[DD-PBE0 on HSE06 geometries] wurtzite GaN, vacancy–In complex (V_Ga–In_Ga), charge -1, spin 1, about Cs symmetry, nucleus: Ga with 4 N at 1.92 to 1.96 Å, 1.92 Å from the atom with the most spin, mean of 2 alike: quadrupole coupling eQVzz/h of ⁶⁹Ga = 13.1 MHz, net spin on the atom (in its Voronoi cell) = -0.005 electrons